DFT results

free-standing (001) slab of monoclinic (P21/c) HfO2 with 6 cation layers, adsorbate density 1 HF/26 Å² on each face by r2SCAN+rVV10 (remark: not checked against measurements) => in-plane surface stress τ in the direction of the 5.09 Å cell vector (positive in tension) 0.72 N/m, surface stress perpendicular to the 5.09 Å cell edge (tensile positive) 2.23 N/m, absolute shear surface stress along the 5.09 Å lattice vector 1.12 N/m